Simulation summary

crystal	space group	system	theory	remark	result
intermetallic LiIn(110) slab	Pm-3m	slab thickness = 18.9 Å	r²SCAN+D4	-	electronic density of states near the Fermi level (within about 0.2 eV) 0.311 states/eV per atom
Li	Im-3m	(110) surface, 9.7 Å film	MEAM (force field)	-	specific surface energy 0.38 J/m^2
SnHfSi2O8	Cmm2	nitrogen incorporated on the oxygen sublattice (site 4 of 4), 1 of 16 replaced	DFT-PBE	-	ΔE_sub 4.50 eV
hafnium zirconium molybdenum boride (HfZr2MoB8)	Pmmm	-	TPSS	-	electronic density of states near the Fermi level (within about 0.4 eV) 0.240 states/eV per atom
Ti2Tl2AsPSe10	Cm	2D sheet, 2-layer stack	r²SCAN+rVV10	-	theoretical direct band gap 1.120 eV
Heusler Ni2MnSn	Fm-3m	(110) surface, 8.6 Å film	DFT (LDA)	-	electronic density of states near the Fermi level (within about 0.2 eV) 0.669 states/eV per atom; spin polarisation near the Fermi level -30.48 %; maximum spin magnetic moment on a single atom 3.990 Bohr magnetons
Cd2MgTeS2	Cc	-	PET-MAD-S 1.6 (machine-learned potential)	-	bulk modulus B0 50 GPa
Mg4P2Se	P4/mmm	neutral magnesium vacancy defect (next to 2 P and 2 Se), 28 atoms per supercell	rSCAN	-	electronic density of states near the Fermi level (within about 0.4 eV) 0.422 states/eV per atom
lead oxide (PbO)	P4/nmm	2D sheet, 3-layer stack	HSE06@PBE	-	E_vac − E_VBM 4.89 eV
tantalum tungsten carbide (Ta4WC5)	Immm	-	DFT-PBE	-	electronic density of states near the Fermi level (within about 0.4 eV) 0.351 states/eV per atom
Li3NaCs4Si2O8	P1	-	MACE-MPA-0 (machine-learned potential)	-	bulk modulus B0 34 GPa
cadmium mercury zinc telluride (Cd2Hg3ZnTe6)	Cm	-	DFT (LDA)	without LO-TO splitting	top zone-centre optical mode 184 cm⁻¹